Simulation summary

CaZnSbH (space group No. 166), (11-20) facet, d_slab = 10.8 Å
functional: optB88-vdW
ionization potential: 4.15 eV

Fr2MgSeS (space group No. 46)
functional: PET-MAD-S 1.6 (machine-learned potential)
V/N: 36.5 A^3/atom

CaYIr2Ga (space group No. 44), (100) facet, d_slab = 10.1 Å
functional: DFT-HSE06
D(E) averaged from about 0.2 eV below to about 0.2 eV above E_F: 0.358 states/eV per atom

Y4SnPTe2 (space group P2/m), neutral Y-on-Sn antisite, 32-atom cell, from the pure elements
functional: PET-OMAD-S (machine-learned potential)
defect formation enthalpy ΔH_f: 4.26 eV